DFT results

MgMnPt4Ga2 (C2/m)
functional: r2SCAN
bare plasma frequency ω$_{pl}$: 6.29 eV
rms band velocity at the Fermi level: 8.83 ×10⁵ m/s
ρλ: 11.4 ×10⁻¹⁶ Ω m²
smallest intraband plasma frequency: 4.27 eV
largest principal value of ω$_{p}$: 7.42 eV
resistivity–mean free path product along the best axis: 8.24 ×10⁻¹⁶ Ω m²

IrPdB (P21/m)
functional: r2SCAN
bare plasma frequency ω$_{pl}$: 5.08 eV
rms band velocity at the Fermi level: 6.24 ×10⁵ m/s
ρλ: 12.4 ×10⁻¹⁶ Ω m²
smallest intraband plasma frequency: 4.41 eV
largest principal value of ω$_{p}$: 5.83 eV
resistivity–mean free path product along the best axis: 9.87 ×10⁻¹⁶ Ω m²

monoclinic Au2 Sr1 Zn3 (C2/m, no. 12)
functional: r2SCAN
bare plasma frequency ω$_{pl}$: 4.54 eV
rms band velocity at the Fermi level: 7.32 ×10⁵ m/s
ρλ: 18.9 ×10⁻¹⁶ Ω m²
smallest intraband plasma frequency: 2.86 eV
largest principal value of ω$_{p}$: 5.59 eV
resistivity–mean free path product along the best axis: 13.0 ×10⁻¹⁶ Ω m²

Ca2Au3Ga5 (Ibam)
functional: r2SCAN
bare plasma frequency ω$_{pl}$: 4.49 eV
rms band velocity at the Fermi level: 6.46 ×10⁵ m/s
ρλ: 16.9 ×10⁻¹⁶ Ω m²
smallest intraband plasma frequency: 4.24 eV
largest principal value of ω$_{p}$: 4.75 eV
resistivity–mean free path product along the best axis: 14.4 ×10⁻¹⁶ Ω m²

orthorhombic Ir2 Ta1 W1 (Pmmm, no. 47)
functional: r2SCAN
bare plasma frequency ω$_{pl}$: 7.22 eV
rms band velocity at the Fermi level: 7.16 ×10⁵ m/s
ρλ: 7.21 ×10⁻¹⁶ Ω m²
smallest intraband plasma frequency: 7.04 eV
largest principal value of ω$_{p}$: 7.41 eV
resistivity–mean free path product along the best axis: 6.51 ×10⁻¹⁶ Ω m²

AgAuSn2 (R3m)
functional: r2SCAN
bare plasma frequency ω$_{pl}$: 6.99 eV
rms band velocity at the Fermi level: 11.1 ×10⁵ m/s
ρλ: 11.5 ×10⁻¹⁶ Ω m²
smallest intraband plasma frequency: 6.86 eV
largest principal value of ω$_{p}$: 7.25 eV
resistivity–mean free path product along the best axis: 10.7 ×10⁻¹⁶ Ω m²

Ag12Au3Ga (P4/mmm)
functional: r2SCAN
bare plasma frequency ω$_{pl}$: 7.14 eV
rms band velocity at the Fermi level: 11.3 ×10⁵ m/s
ρλ: 11.4 ×10⁻¹⁶ Ω m²
smallest intraband plasma frequency: 7.12 eV
largest principal value of ω$_{p}$: 7.19 eV
resistivity–mean free path product along the best axis: 11.3 ×10⁻¹⁶ Ω m²

Ti5Mn4Sn (P4/mmm)
functional: r2SCAN
bare plasma frequency ω$_{pl}$: 3.84 eV
rms band velocity at the Fermi level: 3.05 ×10⁵ m/s
ρλ: 11.4 ×10⁻¹⁶ Ω m²
smallest intraband plasma frequency: 1.80 eV
largest principal value of ω$_{p}$: 4.52 eV
resistivity–mean free path product along the best axis: 8.32 ×10⁻¹⁶ Ω m²

cubic Fe1 Hf1 Mn1 Zr1 (F$\bar{4}$3m, no. 216)
functional: r2SCAN
bare plasma frequency ω$_{pl}$: 5.21 eV
rms band velocity at the Fermi level: 4.18 ×10⁵ m/s
ρλ: 8.27 ×10⁻¹⁶ Ω m²
charge-current spin polarization P$_{j}$: 19 %

monoclinic Al2 Nb1 Pt8 (C2/m, no. 12)
functional: r2SCAN
bare plasma frequency ω$_{pl}$: 2.99 eV
rms band velocity at the Fermi level: 2.92 ×10⁵ m/s
ρλ: 18.0 ×10⁻¹⁶ Ω m²
smallest intraband plasma frequency: 2.43 eV
largest principal value of ω$_{p}$: 3.29 eV
resistivity–mean free path product along the best axis: 15.2 ×10⁻¹⁶ Ω m²

monoclinic Al1 In1 Y2 Zn2 (Cm, no. 8)
functional: r2SCAN
bare plasma frequency ω$_{pl}$: 3.51 eV
rms band velocity at the Fermi level: 4.70 ×10⁵ m/s
ρλ: 21.1 ×10⁻¹⁶ Ω m²
smallest intraband plasma frequency: 2.98 eV
largest principal value of ω$_{p}$: 3.92 eV
resistivity–mean free path product along the best axis: 17.9 ×10⁻¹⁶ Ω m²

hexagonal Al1 B1 Ni3 Y1 (P6/mmm, no. 191)
functional: r2SCAN
bare plasma frequency ω$_{pl}$: 4.37 eV
rms band velocity at the Fermi level: 3.90 ×10⁵ m/s
ρλ: 10.8 ×10⁻¹⁶ Ω m²
smallest intraband plasma frequency: 4.27 eV
largest principal value of ω$_{p}$: 4.58 eV
resistivity–mean free path product along the best axis: 10.3 ×10⁻¹⁶ Ω m²

hexagonal Al1 C2 Mo2 Sc1 (P6$_{3}$/mmc, no. 194)
functional: r2SCAN
bare plasma frequency ω$_{pl}$: 2.75 eV
rms band velocity at the Fermi level: 2.67 ×10⁵ m/s
ρλ: 21.0 ×10⁻¹⁶ Ω m²
smallest intraband plasma frequency: 2.33 eV
largest principal value of ω$_{p}$: 2.93 eV
resistivity–mean free path product along the best axis: 19.3 ×10⁻¹⁶ Ω m²

tetragonal Cr4 Ru1 Ta5 (P4/mmm, no. 123)
functional: r2SCAN
bare plasma frequency ω$_{pl}$: 4.56 eV
rms band velocity at the Fermi level: 4.54 ×10⁵ m/s
ρλ: 11.7 ×10⁻¹⁶ Ω m²
smallest intraband plasma frequency: 3.32 eV
largest principal value of ω$_{p}$: 5.07 eV
resistivity–mean free path product along the best axis: 9.24 ×10⁻¹⁶ Ω m²

monoclinic Fe4 Ir1 Ni1 (P2$_{1}$/m, no. 11)
functional: r2SCAN
bare plasma frequency ω$_{pl}$: 3.80 eV
rms band velocity at the Fermi level: 3.20 ×10⁵ m/s
ρλ: 14.3 ×10⁻¹⁶ Ω m²
smallest intraband plasma frequency: 3.46 eV
largest principal value of ω$_{p}$: 4.18 eV
resistivity–mean free path product along the best axis: 11.9 ×10⁻¹⁶ Ω m²

Mg6Ag5Al (Immm)
functional: r2SCAN
bare plasma frequency ω$_{pl}$: 6.93 eV
rms band velocity at the Fermi level: 11.4 ×10⁵ m/s
ρλ: 12.0 ×10⁻¹⁶ Ω m²
smallest intraband plasma frequency: 6.55 eV
largest principal value of ω$_{p}$: 7.28 eV
resistivity–mean free path product along the best axis: 10.7 ×10⁻¹⁶ Ω m²

orthorhombic Co4 Ni3 (Immm, no. 71)
functional: r2SCAN
bare plasma frequency ω$_{pl}$: 6.78 eV
rms band velocity at the Fermi level: 5.12 ×10⁵ m/s
ρλ: 7.37 ×10⁻¹⁶ Ω m²
smallest intraband plasma frequency: 6.24 eV
largest principal value of ω$_{p}$: 7.53 eV
resistivity–mean free path product along the best axis: 5.54 ×10⁻¹⁶ Ω m²

Zr9W4B (P63/mmc)
functional: r2SCAN
bare plasma frequency ω$_{pl}$: 1.67 eV
rms band velocity at the Fermi level: 1.73 ×10⁵ m/s
ρλ: 32.8 ×10⁻¹⁶ Ω m²
smallest intraband plasma frequency: 1.51 eV
largest principal value of ω$_{p}$: 1.95 eV
resistivity–mean free path product along the best axis: 23.9 ×10⁻¹⁶ Ω m²

orthorhombic Nb1 Ru4 Zr3 (Pmmm, no. 47)
functional: r2SCAN
bare plasma frequency ω$_{pl}$: 4.42 eV
rms band velocity at the Fermi level: 4.96 ×10⁵ m/s
ρλ: 14.3 ×10⁻¹⁶ Ω m²
smallest intraband plasma frequency: 3.48 eV
largest principal value of ω$_{p}$: 4.89 eV
resistivity–mean free path product along the best axis: 11.6 ×10⁻¹⁶ Ω m²

hexagonal As1 Cr1 Zr1 (P$\bar{6}$2m, no. 189)
functional: r2SCAN
bare plasma frequency ω$_{pl}$: 1.85 eV
rms band velocity at the Fermi level: 1.75 ×10⁵ m/s
ρλ: 32.4 ×10⁻¹⁶ Ω m²
smallest intraband plasma frequency: 1.35 eV
largest principal value of ω$_{p}$: 2.57 eV
resistivity–mean free path product along the best axis: 18.8 ×10⁻¹⁶ Ω m²

orthorhombic Ge6 Ta1 Ti2 (C222, no. 21)
functional: r2SCAN
bare plasma frequency ω$_{pl}$: 4.28 eV
rms band velocity at the Fermi level: 6.08 ×10⁵ m/s
ρλ: 17.3 ×10⁻¹⁶ Ω m²
smallest intraband plasma frequency: 4.08 eV
largest principal value of ω$_{p}$: 4.39 eV
resistivity–mean free path product along the best axis: 16.2 ×10⁻¹⁶ Ω m²

monoclinic Ca1 S6 Y5 (C2/m, no. 12)
functional: r2SCAN
bare plasma frequency ω$_{pl}$: 4.77 eV
rms band velocity at the Fermi level: 6.90 ×10⁵ m/s
ρλ: 16.1 ×10⁻¹⁶ Ω m²
smallest intraband plasma frequency: 4.36 eV
largest principal value of ω$_{p}$: 5.19 eV
resistivity–mean free path product along the best axis: 14.0 ×10⁻¹⁶ Ω m²

Nb2RhPt6 (C2/m)
functional: r2SCAN
bare plasma frequency ω$_{pl}$: 3.21 eV
rms band velocity at the Fermi level: 3.42 ×10⁵ m/s
ρλ: 17.7 ×10⁻¹⁶ Ω m²
smallest intraband plasma frequency: 2.91 eV
largest principal value of ω$_{p}$: 3.46 eV
resistivity–mean free path product along the best axis: 16.3 ×10⁻¹⁶ Ω m²

tetragonal Mo1 Ti5 (P4/mmm, no. 123)
functional: r2SCAN
bare plasma frequency ω$_{pl}$: 3.74 eV
rms band velocity at the Fermi level: 2.44 ×10⁵ m/s
ρλ: 9.58 ×10⁻¹⁶ Ω m²
smallest intraband plasma frequency: 2.39 eV
largest principal value of ω$_{p}$: 4.26 eV
resistivity–mean free path product along the best axis: 7.39 ×10⁻¹⁶ Ω m²